Relaxed structures from a DFT study of Zr on Zn's site in Zn4SeS3 (P-43m)

They can include metastable forms and reference structures, such as a clean host or a free molecule. Learned potentials proposed many of the starting structures, and made any amorphous part.

A periodic cell (S18Se6Zn23Zr, charge +2), relaxed in r2SCAN:
48
Lattice="-5.4591 -5.4591 5.4591 -5.4591 5.4591 5.4591 -5.4591 0 -10.9182" pbc="T T T"
Zn -6.94 1.34 -6.799
S -8.131 -2.665 -5.53
Se -5.444 0.012 -5.467
S -8.201 2.729 -5.453
Zn -9.515 1.385 -4.058
Zr -9.478 -4.037 -4.036
Zn -6.785 -1.337 -3.989
S -10.975 -2.674 -2.682
S -8.183 0.011 -2.728
S -2.727 -0.01 -2.727
S -10.908 2.732 -2.745
S -5.444 2.711 -2.722
Zn -12.251 1.338 -1.481
Zn -4.056 -1.386 -1.387
Zn -6.845 1.401 -1.389
Zn -6.781 -3.997 -1.325
Zn -9.448 -1.34 -1.335
Zn -9.557 3.971 -1.319
S -8.188 -2.734 0.012
Se -10.915 0.012 0.012
Se -5.463 -0.006 -0.001
S -8.171 2.713 0.016
Zn -9.503 -4.062 1.418
Zn -12.237 -1.484 1.356
Zn -1.466 -1.457 1.446
Zn -6.865 -1.381 1.399
Zn -9.49 1.399 1.421
Zn -4.094 1.41 1.383
Zn -6.86 4.065 1.407
S -5.466 -2.736 2.709
S -8.183 -0.002 2.735
S -2.741 0.01 2.708
S -10.9 2.729 2.733
S -5.469 2.729 2.732
S -13.587 -0.074 2.789
Zn -6.926 -3.993 3.992
Zn -9.516 -1.391 4.041
Zn -4.135 -1.343 3.98
Zn -4.013 4 3.993
Zn -6.868 1.401 4.052
Se -5.493 5.428 5.422
S -8.207 -2.735 5.453
Se -10.91 -0.021 5.463
Se -5.459 0.009 5.457
S -8.187 2.73 5.451
Zn -6.939 -1.337 6.781
Zn -9.531 1.41 6.831
S -8.207 0.011 8.178

A periodic cell (S18Se6Zn23Zr, atomic moments summing to 1.3 μB), relaxed in r2SCAN:
48
Lattice="-5.4591 -5.4591 5.4591 -5.4591 5.4591 5.4591 -5.4591 0 -10.9182" pbc="T T T"
Zn -6.91 1.408 -6.835
S -8.083 -2.599 -5.586
Se -5.429 0.03 -5.494
S -8.208 2.733 -5.438
Zn -6.818 -1.342 -4.077
Zn -9.516 1.388 -4.062
Zr -9.471 -4.021 -4.014
S -2.734 -0.023 -2.751
S -10.899 2.732 -2.754
S -5.478 -2.717 -2.723
S -8.189 -0.003 -2.731
S -5.423 2.684 -2.726
S -11.039 -2.601 -2.622
Zn -6.819 -4.065 -1.356
Zn -4.06 -1.406 -1.403
Zn -9.53 -1.347 -1.356
Zn -12.287 1.407 -1.443
Zn -6.861 1.392 -1.4
Zn -9.511 3.998 -1.359
S -8.182 -2.719 -0.009
Se -10.938 0.032 0.037
Se -5.457 -0.008 -0.01
S -8.184 2.686 0.034
Zn -9.488 -4.07 1.381
Zn -12.269 -1.462 1.408
Zn -6.861 -1.39 1.394
Zn -9.531 1.4 1.443
Zn -4.06 1.406 1.363
Zn -6.852 4.04 1.399
S -5.474 -2.718 2.726
S -8.192 -0.01 2.738
S -2.72 0.028 2.685
S -5.458 2.696 2.712
S -13.525 -0.133 2.85
Zn -6.882 -4.065 4.028
Zn -4.063 -1.348 3.993
Zn -4.067 4.026 4.033
Zn -9.519 -1.411 4.058
Zn -6.863 1.393 4.062
S -8.18 -2.727 5.445
Se -5.525 5.391 5.383
Se -10.893 -0.017 5.487
Se -5.459 -0.007 5.454
S -8.21 2.708 5.454
Zn -6.88 4.031 6.843
Zn -6.914 -1.352 6.853
Zn -9.532 1.411 6.876
S -8.216 0.024 8.204

A periodic cell (S18Se6Zn23Zr, charge -2, atomic moments summing to 1.3 μB), relaxed in r2SCAN with forces of up to 0.22 eV/Å left:
48
Lattice="-5.4591 -5.4591 5.4591 -5.4591 5.4591 5.4591 -5.4591 0 -10.9182" pbc="T T T"
Zn -6.833 -1.387 -9.496
Zn -6.882 1.305 -6.761
S -8.043 -2.651 -5.751
Se -10.916 -5.438 -5.454
S -8.217 2.733 -5.485
Se -5.536 -0.095 -5.351
Se -10.889 -0.019 -5.445
Zn -4.089 1.331 -4.065
Zn -9.499 1.447 -4.052
Zr -9.294 -3.839 -3.839
Zn -7.247 -1.795 -3.668
S -2.693 0.004 -2.703
S -8.149 0.202 -2.694
S -10.913 2.725 -2.74
S -11.217 -2.637 -2.625
Zn -7.28 -3.67 -1.803
Zn -9.152 -1.787 -1.782
Zn -12.218 1.28 -1.452
Zn -3.98 -1.39 -1.365
Zn -6.825 1.506 -1.368
Zn -9.574 4.011 -1.287
Se -10.805 -0.095 -0.08
Se -5.458 -0.003 -0.001
S -8.161 2.728 0.078
S -8.178 -2.721 0.202
Zn -12.219 -1.452 1.32
Zn -9.532 1.344 1.374
Zn -4.076 1.426 1.373
Zn -6.809 4.134 1.365
Zn -6.855 -1.366 1.463
S -10.855 -2.73 2.738
S -5.456 -2.721 2.729
S -2.742 0.035 2.681
S -5.455 2.751 2.726
S -13.538 -0.304 2.833
S -8.159 0.031 2.776
S -10.719 2.735 2.766
Zn -4.058 -1.369 3.973
Zn -6.856 -4.044 4.056
Zn -9.573 -1.315 4.078
Zn -6.829 1.417 4.085
S -8.233 -2.713 5.411
Se -11.01 0.106 5.367
S -8.145 2.73 5.506
Zn -6.965 -1.37 6.813
Zn -9.593 1.385 6.797
S -8.247 0.026 8.143
Zn -9.523 -1.376 9.513

A periodic cell (S18Se6Zn23Zr, charge -4), relaxed in r2SCAN with forces of up to 0.14 eV/Å left:
48
Lattice="-5.4591 -5.4591 5.4591 -5.4591 5.4591 5.4591 -5.4591 0 -10.9182" pbc="T T T"
Zn -6.94 1.252 -6.783
S -8.047 -2.705 -5.857
S -8.262 2.689 -5.503
Se -10.834 -5.367 -5.384
Se -10.877 -0.065 -5.42
Se -5.557 -0.109 -5.345
Zn -9.471 1.413 -3.999
Zn -12.229 4.101 -4.029
Zr -9.189 -3.685 -3.731
Zn -7.292 -1.787 -3.655
S -11.385 -2.711 -2.676
S -2.66 0.031 -2.687
S -10.93 2.687 -2.744
S -8.07 0.314 -2.618
Zn -7.316 -3.621 -1.851
Zn -9.187 -1.798 -1.839
Zn -12.264 1.224 -1.5
Zn -3.903 -1.375 -1.334
Zn -6.783 1.613 -1.336
Zn -9.592 4.003 -1.309
Se -10.81 -0.114 -0.114
Se -5.446 0.015 0.008
S -8.165 2.757 0.117
S -8.133 -2.689 0.267
Zn -12.263 -1.468 1.277
Zn -9.523 -4.113 1.359
Zn -9.557 1.353 1.386
Zn -4.055 1.428 1.375
Zn -6.809 4.147 1.383
Zn -6.855 -1.349 1.496
S -10.834 -2.704 2.699
S -5.467 -2.738 2.715
S -2.785 -0.026 2.659
S -5.45 2.75 2.734
S -13.583 -0.396 2.782
S -8.134 0.069 2.802
S -10.608 2.769 2.824
Zn -4.069 -1.437 3.97
Zn -9.589 -1.289 4.03
Zn -6.807 -4.062 4.081
Zn -6.799 1.414 4.131
S -8.28 -2.732 5.333
Se -11.027 0.106 5.348
S -8.102 2.738 5.556
Zn -7.03 -1.434 6.779
Zn -9.606 1.386 6.784
S -8.298 -0.019 8.095
Zn -9.543 -1.363 9.543

A periodic cell (S18Se6Zn23Zr, charge -4, atomic moments summing to 1.1 μB), relaxed in r2SCAN with forces of up to 0.16 eV/Å left:
48
Lattice="-5.4591 -5.4591 5.4591 -5.4591 5.4591 5.4591 -5.4591 0 -10.9182" pbc="T T T"
Zn -9.45 -1.441 -6.919
Zn -6.865 1.246 -6.803
S -8.006 -2.782 -5.857
S -8.209 2.687 -5.538
Se -10.841 -5.394 -5.424
Se -10.846 -0.048 -5.444
Se -5.523 -0.112 -5.345
Zn -4.056 1.33 -4.057
Zn -12.255 4.102 -4.073
Zn -9.453 1.462 -4.044
Zr -9.269 -3.709 -3.759
Zn -7.41 -1.707 -3.707
S -10.911 2.72 -2.794
S -2.693 -0.017 -2.662
S -11.282 -2.627 -2.6
S -8.104 0.35 -2.599
Zn -7.427 -3.67 -1.782
Zn -9.162 -1.759 -1.815
Zn -12.213 1.207 -1.536
Zn -14.98 -1.373 -1.394
Zn -4.023 -1.434 -1.373
Zn -9.557 4.034 -1.353
Zn -6.801 1.622 -1.292
Se -10.781 -0.117 -0.109
Se -5.466 0.002 0.015
S -8.19 2.779 0.137
S -8.159 -2.667 0.305
Zn -12.204 -1.507 1.277
Zn -9.594 1.375 1.393
Zn -4.071 1.421 1.373
Zn -6.808 4.142 1.398
Zn -6.862 -1.328 1.541
S -5.448 -2.721 2.742
S -13.546 -0.394 2.706
S -2.754 0.008 2.651
S -5.454 2.741 2.722
S -10.805 -2.733 2.758
S -8.179 0.084 2.818
S -10.804 2.745 2.775
Zn -6.813 -4.077 4.078
Zn -9.572 -1.302 4.087
Zn -6.794 1.41 4.124
S -8.243 -2.744 5.377
Se -11.04 0.109 5.364
S -8.142 2.73 5.514
Zn -6.948 -1.431 6.775
Zn -9.602 1.383 6.797
S -8.26 -0.031 8.073

A periodic cell (S18Se6Zn23Zr, charge -3, atomic moments summing to 0.6 μB), relaxed in r2SCAN with forces of up to 0.19 eV/Å left:
48
Lattice="-5.4591 -5.4591 5.4591 -5.4591 5.4591 5.4591 -5.4591 0 -10.9182" pbc="T T T"
Zn -6.776 -1.349 -9.499
Zn -6.856 1.312 -6.789
S -8.023 -2.66 -5.867
Se -10.873 -0.021 -5.461
S -8.216 2.713 -5.507
Se -10.848 -5.382 -5.426
Se -5.531 -0.099 -5.357
Zn -4.087 1.327 -4.049
Zn -9.467 1.425 -4.04
Zr -9.202 -3.739 -3.799
Zn -7.26 -1.827 -3.661
S -10.886 2.727 -2.76
S -11.251 -2.617 -2.676
S -2.688 0.003 -2.672
S -8.149 0.201 -2.647
Zn -7.349 -3.657 -1.754
Zn -9.153 -1.871 -1.741
Zn -12.222 1.267 -1.502
Zn -3.963 -1.393 -1.33
Zn -6.851 1.522 -1.345
Zn -9.554 4.026 -1.306
Se -10.811 -0.1 -0.093
Se -5.465 0.008 0.017
S -8.172 2.746 0.11
S -8.153 -2.692 0.324
Zn -12.223 -1.471 1.303
Zn -9.572 1.361 1.39
Zn -4.066 1.437 1.364
Zn -6.813 4.139 1.392
Zn -6.853 -1.324 1.532
S -10.872 -2.741 2.747
S -5.455 -2.718 2.731
S -2.729 0.047 2.659
S -5.449 2.752 2.736
S -13.518 -0.316 2.8
S -8.171 0.075 2.806
S -10.702 2.734 2.833
Zn -4.035 -1.379 3.943
Zn -6.828 -4.051 4.066
Zn -9.603 -1.3 4.052
Zn -6.829 1.436 4.113
S -8.265 -2.719 5.355
Se -11.024 0.107 5.38
S -8.118 2.75 5.547
Zn -6.988 -1.391 6.755
Zn -9.591 1.395 6.804
S -8.25 0 8.103
Zn -9.519 -1.359 9.521

A periodic cell (S18Se6Zn23Zr, charge -3, atomic moments summing to 1.7 μB), relaxed in r2SCAN with forces of up to 0.23 eV/Å left:
48
Lattice="-5.4591 -5.4591 5.4591 -5.4591 5.4591 5.4591 -5.4591 0 -10.9182" pbc="T T T"
Zn -6.895 1.268 -6.762
S -8.062 -2.719 -5.741
S -8.22 2.723 -5.475
Se -10.894 -5.424 -5.432
Se -10.885 -0.028 -5.449
Se -5.53 -0.119 -5.347
Zn -4.067 1.307 -4.07
Zn -12.283 4.079 -4.065
Zn -9.51 1.468 -4.048
Zr -9.41 -3.722 -3.737
Zn -7.306 -1.804 -3.681
S -2.668 -0.018 -2.707
S -8.129 0.242 -2.702
S -10.915 2.738 -2.747
S -11.332 -2.559 -2.525
Zn -7.341 -3.653 -1.85
Zn -9.183 -1.721 -1.755
Zn -14.974 -1.366 -1.386
Zn -3.977 -1.407 -1.386
Zn -12.219 1.287 -1.448
Zn -6.798 1.522 -1.376
Zn -9.538 4.047 -1.333
Se -10.784 -0.091 -0.086
Se -5.449 -0.017 -0.003
S -8.152 2.728 0.066
S -8.164 -2.733 0.211
Zn -12.209 -1.457 1.319
Zn -9.53 1.355 1.371
Zn -4.066 1.415 1.376
Zn -6.789 4.108 1.359
Zn -6.85 -1.383 1.471
S -10.813 -2.741 2.734
S -5.45 -2.725 2.735
S -2.75 0.009 2.674
S -5.439 2.742 2.719
S -13.539 -0.289 2.76
S -8.146 0.036 2.772
S -10.733 2.725 2.762
Zn -4.027 -1.405 4.002
Zn -6.828 -4.07 4.073
Zn -9.555 -1.317 4.074
Zn -6.808 1.413 4.08
S -8.23 -2.728 5.401
Se -11.003 0.092 5.361
S -8.148 2.717 5.491
Zn -6.974 -1.378 6.804
Zn -9.593 1.379 6.798
S -8.253 0.035 8.136

A periodic cell (S18Se6Zn23Zr, charge -1, atomic moments summing to 0.7 μB), relaxed in r2SCAN with forces of up to 0.26 eV/Å left:
48
Lattice="-5.4591 -5.4591 5.4591 -5.4591 5.4591 5.4591 -5.4591 0 -10.9182" pbc="T T T"
Zn -6.885 1.3 -6.77
S -8.077 -2.663 -5.683
Se -10.897 0.002 -5.462
S -8.208 2.721 -5.491
Se -10.901 -5.448 -5.448
Se -5.513 -0.069 -5.362
Zn -9.507 1.433 -4.051
Zn -12.293 4.061 -4.052
Zn -4.072 1.326 -4.013
Zr -9.32 -3.885 -3.784
Zn -7.11 -1.702 -3.753
S -11.183 -2.624 -2.678
S -2.682 -0.013 -2.693
S -8.158 0.138 -2.711
S -10.914 2.724 -2.728
Zn -7.301 -3.582 -1.784
Zn -9.202 -1.709 -1.636
Zn -12.231 1.287 -1.453
Zn -3.986 -1.395 -1.364
Zn -6.826 1.468 -1.373
Zn -9.576 3.995 -1.278
Se -10.808 -0.098 -0.092
Se -5.454 -0.012 0.002
S -8.166 2.711 0.054
S -8.178 -2.718 0.241
Zn -12.2 -1.485 1.299
Zn -9.509 1.323 1.373
Zn -4.077 1.422 1.374
Zn -6.812 4.126 1.351
Zn -6.832 -1.361 1.485
S -10.874 -2.739 2.744
S -5.443 -2.733 2.74
S -2.728 0.024 2.684
S -10.728 2.725 2.747
S -5.457 2.753 2.714
S -13.552 -0.284 2.787
S -8.16 0.021 2.78
Zn -4.067 -1.36 3.975
Zn -6.854 -4.044 4.06
Zn -9.585 -1.315 4.082
Zn -6.846 1.436 4.069
Se -11.037 0.11 5.35
S -8.236 -2.717 5.41
S -8.158 2.725 5.504
Zn -6.986 -1.331 6.769
Zn -9.604 1.374 6.784
S -8.245 0.03 8.147
Zn -9.518 -1.387 9.494

A periodic cell (S18Se6Zn23Zr, charge -1, atomic moments summing to 1.8 μB), relaxed in r2SCAN with forces of up to 0.24 eV/Å left:
48
Lattice="-5.4591 -5.4591 5.4591 -5.4591 5.4591 5.4591 -5.4591 0 -10.9182" pbc="T T T"
Zn -6.933 1.326 -6.794
S -8.035 -2.612 -5.734
S -8.234 2.713 -5.465
Se -10.861 -5.387 -5.405
Se -5.486 -0.046 -5.412
Zn -4.045 1.343 -4.051
Zn -9.517 1.394 -4.057
Zn -12.277 4.088 -4.08
Zn -6.974 -1.533 -3.946
Zr -9.216 -3.77 -3.758
S -10.917 2.709 -2.763
S -2.686 -0.006 -2.705
S -8.17 0.076 -2.714
S -5.413 2.689 -2.732
S -11.203 -2.605 -2.6
Zn -7.022 -3.919 -1.567
Zn -9.412 -1.54 -1.533
Zn -12.259 1.308 -1.485
Zn -4.01 -1.384 -1.376
Zn -6.852 1.442 -1.39
Zn -9.568 3.962 -1.325
Se -10.868 -0.048 -0.035
Se -5.472 -0.005 -0.003
S -8.194 -2.727 0.088
S -8.178 2.695 0.058
Zn -12.247 -1.498 1.336
Zn -6.878 -1.383 1.424
Zn -9.524 1.356 1.409
Zn -4.084 1.421 1.373
Zn -6.836 4.091 1.373
S -5.481 -2.725 2.712
S -2.744 0.021 2.668
S -10.813 2.747 2.747
S -5.459 2.749 2.726
S -8.177 0.007 2.762
S -13.514 -0.302 2.857
Zn -4.079 -1.366 3.958
Zn -6.837 -4.063 4.084
Zn -9.569 -1.359 4.055
Zn -6.841 1.409 4.065
Zn -4.09 4.087 4.081
S -8.239 -2.724 5.413
Se -10.97 0.072 5.406
Se -5.454 -0.027 5.454
S -8.152 2.74 5.47
Zn -6.973 -1.37 6.806
Zn -9.557 1.421 6.815
S -8.257 0.014 8.149

A periodic cell (S18Se6Zn23Zr, charge +1, atomic moments summing to 0.7 μB), relaxed in r2SCAN with forces of up to 0.25 eV/Å left:
48
Lattice="-5.4591 -5.4591 5.4591 -5.4591 5.4591 5.4591 -5.4591 0 -10.9182" pbc="T T T"
Zn -6.911 1.378 -6.833
S -8.102 -2.598 -5.544
Se -5.427 0.032 -5.492
S -8.196 2.727 -5.459
Zn -9.513 1.391 -4.063
Zr -9.453 -4.032 -3.996
Zn -6.793 -1.313 -4.042
S -5.47 -2.721 -2.734
S -11.014 -2.599 -2.662
S -8.188 0.01 -2.724
S -2.72 -0.016 -2.727
S -10.909 2.724 -2.741
S -5.418 2.688 -2.724
Zn -12.287 1.381 -1.451
Zn -6.805 -4.039 -1.357
Zn -4.066 -1.398 -1.397
Zn -6.847 1.399 -1.394
Zn -9.495 -1.338 -1.339
Zn -9.54 3.974 -1.33
S -8.182 -2.732 -0.008
Se -10.936 0.026 0.023
Se -5.46 -0.006 -0.003
S -8.179 2.694 0.026
Zn -9.485 -4.074 1.397
Zn -12.234 -1.497 1.371
Zn -6.863 -1.388 1.395
Zn -9.517 1.399 1.429
Zn -4.076 1.409 1.376
Zn -6.859 4.05 1.401
S -5.47 -2.725 2.724
S -8.19 -0.004 2.732
S -2.726 0.019 2.695
S -5.468 2.713 2.719
S -13.542 -0.157 2.816
Zn -6.89 -4.029 4.029
Zn -4.095 -1.34 3.99
Zn -4.053 4.014 4.016
Zn -9.51 -1.402 4.05
Zn -6.868 1.4 4.056
S -8.211 2.712 5.449
Se -5.517 5.379 5.418
S -8.19 -2.73 5.455
Se -10.911 -0.023 5.464
Se -5.458 0.011 5.452
Zn -6.93 -1.324 6.815
Zn -9.548 1.407 6.849
Zn -6.91 4.004 6.872
S -8.225 0.024 8.196

A periodic cell (S18Se6Zn23Zr, charge -1, atomic moments summing to 0.7 μB), relaxed in r2SCAN with forces of up to 0.20 eV/Å left:
48
Lattice="-5.4591 -5.4591 5.4591 -5.4591 5.4591 5.4591 -5.4591 0 -10.9182" pbc="T T T"
Zn -9.524 -1.429 -6.845
Zn -6.969 1.333 -6.844
S -8.059 -2.684 -5.529
Se -5.377 0.05 -5.541
S -8.258 2.687 -5.492
Zn -6.764 -1.348 -4.089
Zn -9.54 1.382 -4.038
Zr -9.398 -3.979 -3.749
S -8.134 0.041 -2.786
S -11.257 -2.637 -2.727
S -2.73 -0.066 -2.686
S -10.96 2.682 -2.726
S -5.444 2.667 -2.721
Zn -9.096 -1.904 -1.779
Zn -7.327 -3.656 -1.749
Zn -4.072 -1.45 -1.377
Zn -12.274 1.266 -1.399
Zn -6.869 1.393 -1.396
Zn -9.528 3.92 -1.368
Se -10.789 -0.152 -0.154
Se -5.489 -0.043 0.014
Se -0.053 -0.039 0.008
S -8.195 2.658 0.041
S -8.138 -2.682 0.298
Zn -12.168 -1.536 1.228
Zn -6.854 4.092 1.341
Zn -9.58 1.289 1.359
Zn -4.115 1.384 1.385
Zn -9.469 -4.093 1.465
Zn -6.837 -1.353 1.568
S -13.512 -0.355 2.726
S -2.788 -0.039 2.709
S -10.855 2.736 2.673
S -5.5 2.725 2.708
S -5.456 -2.76 2.806
S -8.222 0.029 2.802
Zn -4.11 4.044 4.036
Zn -6.913 -4.077 4.072
Zn -9.641 -1.342 4.078
Zn -6.889 1.428 4.077
Se -11.086 0.097 5.346
S -8.299 -2.74 5.411
Se -5.485 -0.013 5.456
S -8.228 2.694 5.503
Zn -7.051 -1.333 6.758
Zn -9.659 1.349 6.809
Zn -6.893 4.019 6.869
S -8.292 0.021 8.172

A periodic cell (S18Se6Zn23Zr, charge -1, atomic moments summing to 0.7 μB), relaxed in r2SCAN with forces of up to 0.21 eV/Å left:
48
Lattice="-5.4591 -5.4591 5.4591 -5.4591 5.4591 5.4591 -5.4591 0 -10.9182" pbc="T T T"
Zn -6.857 -1.38 -9.478
Zn -9.514 -1.371 -6.842
Zn -6.907 1.338 -6.772
S -8.026 -2.674 -5.595
S -8.207 2.742 -5.467
Se -10.943 -5.429 -5.428
Se -10.902 0.013 -5.414
Se -5.436 -0.005 -5.408
Zn -9.494 1.446 -4.028
Zn -6.928 -1.48 -3.901
Zr -9.313 -3.906 -3.76
S -11.183 -2.653 -2.668
S -2.704 -0.019 -2.659
S -8.121 0.153 -2.71
S -10.908 2.745 -2.719
Zn -8.948 -1.913 -1.844
Zn -7.167 -3.753 -1.591
Zn -14.985 -1.365 -1.386
Zn -12.199 1.295 -1.413
Zn -4.028 -1.404 -1.341
Zn -6.828 1.477 -1.343
Zn -9.53 3.989 -1.297
Se -10.77 -0.102 -0.104
Se -5.456 0.004 0.041
S -8.161 2.727 0.092
S -8.146 -2.676 0.291
Zn -12.14 -1.482 1.283
Zn -9.538 1.331 1.384
Zn -4.078 1.424 1.426
Zn -6.819 4.135 1.396
Zn -9.49 -4.089 1.478
Zn -6.823 -1.329 1.549
S -2.752 0.012 2.744
S -10.801 2.734 2.749
S -10.857 -2.734 2.782
S -5.437 -2.716 2.809
S -13.477 -0.292 2.797
S -8.169 0.065 2.821
S -5.462 2.766 2.754
Zn -6.89 -4.028 4.089
Zn -9.573 -1.301 4.106
Zn -6.843 1.452 4.119
Se -11.014 0.128 5.407
S -8.255 -2.703 5.454
S -8.18 2.738 5.534
Zn -6.977 -1.339 6.819
Zn -9.586 1.4 6.857
S -8.232 0.038 8.192

A periodic cell (S18Se6Zn23Zr, charge -1, atomic moments summing to 1.7 μB), relaxed in r2SCAN:
48
Lattice="-5.4591 -5.4591 5.4591 -5.4591 5.4591 5.4591 -5.4591 0 -10.9182" pbc="T T T"
Zn -6.983 1.309 -6.828
S -8.077 -2.656 -5.636
Se -5.456 -0.026 -5.482
S -8.267 2.687 -5.473
Se -10.88 -5.406 -5.396
Zn -4.04 1.339 -4.063
Zn -9.551 1.367 -4.06
Zn -6.891 -1.455 -4.036
Zr -9.296 -3.842 -3.718
S -8.17 0.037 -2.753
S -10.953 2.676 -2.757
S -2.707 -0.035 -2.727
S -5.427 2.662 -2.748
S -11.26 -2.631 -2.63
Zn -7.076 -3.933 -1.609
Zn -9.403 -1.616 -1.596
Zn -4.037 -1.421 -1.406
Zn -12.296 1.298 -1.445
Zn -6.865 1.406 -1.408
Zn -9.561 3.918 -1.357
Se -10.861 -0.094 -0.076
Se -5.477 -0.033 -0.015
S -8.189 2.66 0.047
S -8.188 -2.735 0.088
Zn -12.246 -1.523 1.301
Zn -6.88 -1.395 1.431
Zn -9.559 1.328 1.387
Zn -4.1 1.394 1.377
Zn -6.843 4.07 1.351
S -5.498 -2.754 2.726
S -2.782 -0.034 2.672
S -10.858 2.732 2.708
S -5.483 2.72 2.718
S -13.529 -0.344 2.818
S -8.207 -0.011 2.753
Zn -9.595 -1.385 4.048
Zn -4.093 -1.421 4
Zn -6.862 -4.098 4.083
Zn -6.873 1.389 4.061
Zn -4.123 4.068 4.072
S -8.262 -2.75 5.407
Se -11.009 0.06 5.371
Se -5.487 -0.049 5.451
S -8.192 2.713 5.469
Zn -7.021 -1.37 6.802
Zn -9.602 1.386 6.805
Zn -6.842 4.059 6.833
S -8.292 0.015 8.165

A periodic cell (S18Se6Zn23Zr, charge -2, atomic moments summing to 1.3 μB), relaxed in r2SCAN with forces of up to 0.23 eV/Å left:
48
Lattice="-5.4591 -5.4591 5.4591 -5.4591 5.4591 5.4591 -5.4591 0 -10.9182" pbc="T T T"
Zn -6.976 1.329 -6.836
S -8.029 -2.649 -5.599
Se -5.411 0.014 -5.513
S -8.264 2.696 -5.483
Zn -6.819 -1.397 -4.04
Zn -9.542 1.402 -4.048
Zr -9.383 -3.938 -3.804
S -8.129 0.103 -2.778
S -11.293 -2.63 -2.653
S -2.721 -0.055 -2.697
S -10.967 2.673 -2.733
S -5.42 2.663 -2.728
Zn -7.358 -3.644 -1.876
Zn -9.097 -1.9 -1.893
Zn -4.045 -1.436 -1.374
Zn -12.27 1.266 -1.395
Zn -6.856 1.426 -1.389
Zn -9.53 3.916 -1.368
Se -10.805 -0.147 -0.124
Se -5.49 -0.044 0.014
Se -0.061 -0.04 0.009
S -8.192 2.653 0.064
S -8.14 -2.693 0.247
Zn -12.205 -1.509 1.279
Zn -6.844 4.084 1.344
Zn -9.467 -4.093 1.419
Zn -9.58 1.285 1.369
Zn -4.11 1.386 1.38
Zn -6.857 -1.385 1.545
S -2.798 -0.035 2.698
S -10.807 2.744 2.692
S -5.496 2.714 2.717
S -5.463 -2.76 2.802
S -13.511 -0.381 2.795
S -8.21 0.015 2.801
Zn -6.909 -4.082 4.082
Zn -4.063 -1.422 4.063
Zn -9.636 -1.348 4.079
Zn -6.88 1.406 4.085
Zn -4.119 4.048 4.052
S -8.292 -2.736 5.417
Se -11.066 0.09 5.36
Se -5.488 -0.031 5.474
S -8.215 2.692 5.505
Zn -7.035 -1.366 6.811
Zn -9.653 1.348 6.818
Zn -6.889 4.023 6.877
S -8.3 0.021 8.178

A periodic cell (S18Se6Zn23Zr, charge -1, atomic moments summing to 0.7 μB), relaxed in r2SCAN with forces of up to 0.27 eV/Å left:
48
Lattice="-5.4591 -5.4591 5.4591 -5.4591 5.4591 5.4591 -5.4591 0 -10.9182" pbc="T T T"
Zn -6.842 -1.391 -9.503
Zn -6.884 1.314 -6.769
S -8.081 -2.655 -5.677
Se -10.916 -5.447 -5.453
Se -10.907 0.001 -5.457
S -8.214 2.727 -5.49
Se -5.51 -0.066 -5.364
Zn -9.508 1.433 -4.054
Zn -4.072 1.331 -4.012
Zr -9.296 -3.904 -3.793
Zn -7.081 -1.68 -3.771
S -11.171 -2.629 -2.677
S -2.687 -0.012 -2.693
S -8.158 0.135 -2.716
S -10.918 2.724 -2.73
Zn -7.274 -3.586 -1.779
Zn -9.174 -1.742 -1.669
Zn -3.986 -1.395 -1.36
Zn -12.233 1.29 -1.446
Zn -6.831 1.465 -1.374
Zn -9.582 3.982 -1.272
Se -10.807 -0.099 -0.1
Se -5.459 -0.014 0.001
S -8.164 2.709 0.058
S -8.178 -2.718 0.24
Zn -12.192 -1.483 1.289
Zn -9.511 1.316 1.369
Zn -4.083 1.42 1.374
Zn -6.812 4.129 1.351
Zn -6.836 -1.362 1.485
S -10.879 -2.738 2.745
S -5.443 -2.728 2.742
S -2.731 0.034 2.692
S -10.721 2.728 2.742
S -5.464 2.751 2.714
S -13.547 -0.297 2.798
S -8.162 0.022 2.78
Zn -4.071 -1.351 3.979
Zn -6.863 -4.037 4.055
Zn -9.586 -1.317 4.081
Zn -6.852 1.436 4.072
Se -11.038 0.109 5.345
S -8.241 -2.715 5.415
S -8.16 2.728 5.51
Zn -6.988 -1.339 6.788
Zn -9.608 1.376 6.784
S -8.25 0.034 8.153
Zn -9.53 -1.384 9.496
